{"compound": "cubic iridium (Ir)", "space_group": "Fm-3m, #225", "system": "free-standing (111) slab, 1.11 nm thick,, 5 atomic layers thick, top surface covered by an ordered hydrogen overlayer at 7.8 atoms nm⁻²", "method": "DFT-r2SCAN", "z(H) − z(highest film atom) [Å]": 1.59, "d_min(H_ads–Ir) [Å]": 1.59}
{"compound": "cubic nickel monoaluminide (NiAl)", "space_group": "Pm-3m, #221", "system": "free-standing (100) slab, 1.29 nm thick,, 9 atomic layers, Al-terminated on both sides, ordered H adlayer of 6.1 atoms/nm² on the top surface", "method": "DFT-r2SCAN", "z(H) − z(highest film atom) [Å]": 1.60, "d_min(H_ads–Al) [Å]": 1.60}
{"compound": "orthorhombic nickel monosilicide (NiSi)", "space_group": "Pnma, #62", "system": "free-standing (010) slab, 1.84 nm thick,, 11 atomic layers thick, top surface covered by an ordered hydrogen overlayer at 3.5 atoms nm⁻²", "method": "DFT-r2SCAN", "z(H) − z(highest film atom) [Å]": 1.34, "d_min(H_ads–Si) [Å]": 1.49}
{"compound": "hexagonal ruthenium (Ru)", "space_group": "P6_3/mmc, #194", "system": "free-standing (0001) slab, 1.07 nm thick,, 5 atomic layers thick, top surface covered by an ordered hydrogen overlayer at 7.9 atoms nm⁻²", "method": "DFT-r2SCAN", "z(H) − z(highest film atom) [Å]": 1.03, "d_min(H_ads–Ru) [Å]": 1.87}
{"compound": "cubic IrAl intermetallic", "space_group": "Pm-3m, #221", "system": "free-standing (110) slab, 1.06 nm thick,, 5 atomic layers thick, top surface covered by an ordered hydrogen overlayer at 7.9 atoms nm⁻²", "method": "DFT-r2SCAN", "z(H) − z(highest film atom) [Å]": 1.40, "d_min(H_ads–Ir) [Å]": 1.61}
{"compound": "cubic titanium nitride (TiN)", "space_group": "Fm-3m, #225", "system": "free-standing (100) slab, 0.64 nm thick,, 3 atomic layers thick, top surface covered by an ordered hydrogen overlayer at 5.6 atoms nm⁻²", "method": "DFT-r2SCAN", "remark": "the adsorbed layer is unstable against desorbing as molecules", "z(H) − z(highest film atom) [Å]": 1.72, "d_min(H_ads–Ti) [Å]": 1.72}